Calculated properties

crystal	symmetry	system	experiment	functional	result
Ti2Te2P	-	nanosheet	-	DFT (PBEsol)	calculated band gap 0.00 eV
B1 InN	-	point defect Vac(N)×, 32-atom simulation cell	-	DFT (PBE)	N(E) within ~0.4 eV of EF 0.088 states/eV per atom
AlIn2GaN4	Cm, #8	-	-	DFT-LDA	average electron effective mass 0.13 m0
corundum-type In2O3	-	-	optical gap 3.7 eV (corundum (α))	HSE06@PBE	calculated band gap 2.64 eV
PdPtGeSi	Pmn21, #31	-	-	DFT (PBEsol)	cell volume per atom 15.4 Å^3/atom
Ga2AlPAs2	P3m1, #156	-	-	DFT (PBEsol)	bulk elastic modulus 75 GPa
TaNbO5	Pm, #6	-	-	DFT (PBE)	unit-cell parameter a 3.868 angstrom; unit cell dimension b 3.881 angstrom; c-axis length 6.837 angstrom
Ti2InN MAX phase	-	-	-	DFT-LDA	N(E) within ~0.4 eV of EF 0.502 states/eV per atom
(0001)-oriented alpha-quartz SiO2 surface	P3121, #152	t_film = 7.3 Å	SiO2 (phase not stated): electron affinity 0.9 eV	r2SCAN meta-GGA	EA 4.61 eV
(110)-oriented CoCuAl surface	I4mm, #107	t_film = 10.0 Å	-	r2SCAN meta-GGA	N(E) within ~0.2 eV of EF 0.575 states/eV per atom
(110)-oriented body-centered cubic W surface	-	t_film = 6.8 Å	-	DFT (PBE)	N(E) within ~0.2 eV of EF 0.906 states/eV per atom
(11-20)-oriented NiHg2CdPb2 surface	R-3m, #166	t_film = 7.0 Å	-	MACE-MPA-0 (machine-learned potential)	surface energy γ 0.35 J/m2